Within r²SCAN, HfTaNb2Ni4Si8 (I4mm) is found to have a magnetization M of 0.15 Bohr magnetons per atom.
manganese monoboride (001) (Cmcm) (4.4 Å film) was studied in HSEsol, where its magnetization M equals 1.42 Bohr magnetons per atom.
A (100)-oriented film of SrMnSi (strontium manganese silicide) (about 10 Å thick (on the ordered crystal's own axes), with Ca for the outermost Sr) was studied in HSE06, where its magnetization M equals 1.05 Bohr magnetons per atom.
Within PBEsol, a (100)-oriented surface of YMnFeGe2 (yttrium manganese iron germanide) (I-4m2) (7.8 Å film) is found to have a magnetization M of 0.66 Bohr magnetons per atom.
Within HSE06, a (11-20)-oriented surface of Pt-Ni compound PtNi3 (R-3m) (5.2 Å film) is found to have a magnetization M of 0.79 Bohr magnetons per atom.
VH4O2Cl2 (C2/m) was studied in AM05 (remark: not the ground state), where its magnetization M equals 0.33 Bohr magnetons per atom.
A (10-10)-oriented surface of CuAuO2 (copper gold oxide) (P63/mmc) (10.3 Å film) was studied in PBEsol, where its magnetization M equals 0.00 Bohr magnetons per atom.
trivanadium tetrasulfide (C2/m) was studied in PBEsol+SOC (remark: not the ground state), where its magnetization M equals 0.25 Bohr magnetons per atom.